Simulation summary

## Ti2NbCu (space group Fm-3m)
optB86b-vdW results
electronic density of states near the Fermi level (within about 0.2 eV): 0.944 states/eV per atom
Fermi-surface average of v_F: 2.675 10⁵ m/s

## CaLiAs (space group I4/mmm)
r²SCAN+SOC results
electronic density of states near the Fermi level (within about 0.2 eV): 0.084 states/eV per atom

## B2 ruthenium monosilicide, -1.2% uniaxial strain along [111]
PBEsol results
electronic density of states near the Fermi level (within about 0.2 eV): 0.111 states/eV per atom
energy relative to the unstrained structure: 1.322 meV atom⁻¹
uniaxial normal stress (compression negative): -2.976 GPa

## ScAgZnSn (space group Pmmm)
PBEsol results
electronic density of states near the Fermi level (within about 0.2 eV): 0.500 states/eV per atom
Fermi-surface average of v_F: 6.090 10⁵ m/s
shear modulus (VRH average): 42.56 GPa
Hill Young's modulus E_H: 109.9 GPa
orientationally averaged unscreened plasma frequency: 5.651 eV
product of resistivity and electron mean free path, averaged over directions: 10.92 10⁻¹⁶ Ω m²

## ordered Sn0.5Ge0.25Si0.25 (space group Pmm2)
SCAN results
electronic density of states near the Fermi level (within about 0.2 eV): 0.045 states/eV per atom

## CaZn3Al (space group I4mm)
optB88-vdW results
electronic density of states near the Fermi level (within about 0.2 eV): 0.422 states/eV per atom

## CoPtSi4 (space group P4/mmm), at 6 GPa
HSE06 results
electronic density of states near the Fermi level (within about 0.2 eV): 0.200 states/eV per atom

## FeRhCoSi (space group F-43m)
SCAN+rVV10 results
electronic density of states near the Fermi level (within about 0.2 eV): 0.656 states/eV per atom
Fermi-surface average of v_F: 3.587 10⁵ m/s
spin polarization around the Fermi energy: -51.27 %
highest spin moment of any atom: 3.208 μB

## LaNiAs (space group I41md)
PBEsol results
electronic density of states near the Fermi level (within about 0.2 eV): 0.552 states/eV per atom
shear modulus (VRH average): 45.52 GPa
Hill Young's modulus E_H: 119.7 GPa
elastic stiffness constant C11: 168.7 GPa
elastic stiffness constant C12: 65.81 GPa
elastic stiffness constant C13: 80.39 GPa

## SrBiAs (space group Cmcm)
HSE06 results
electronic density of states near the Fermi level (within about 0.2 eV): 0.300 states/eV per atom

## HfPtPdCu (space group I-4m2), +1.6% biaxial strain in the (001) plane
AM05 results
electronic density of states near the Fermi level (within about 0.2 eV): 0.369 states/eV per atom
Fermi-surface average of v_F: 5.525 10⁵ m/s
mean in-plane stress σ_∥ (positive = tensile): 3.962 GPa

## half-Heusler CuMgBi (space group F-43m), at 3 GPa
PBEsol results
electronic density of states near the Fermi level (within about 0.2 eV): 0.177 states/eV per atom
Fermi-surface average of v_F: 8.066 10⁵ m/s

## Ru2C (space group Pnnm), on the lattice of Co2C
PBEsol results
electronic density of states near the Fermi level (within about 0.2 eV): 0.796 states/eV per atom

## WIr5 (space group Cmmm)
r²SCAN+SOC results
electronic density of states near the Fermi level (within about 0.2 eV): 0.612 states/eV per atom

## Nb2Tl (space group I4/mmm)
r2SCAN results
electronic density of states near the Fermi level (within about 0.2 eV): 0.704 states/eV per atom
Fermi-surface average of v_F: 3.877 10⁵ m/s

## MgLaCu2Zn2 (space group P-3m1), on the lattice of MgLaAu2Zn2
rSCAN results
electronic density of states near the Fermi level (within about 0.2 eV): 0.683 states/eV per atom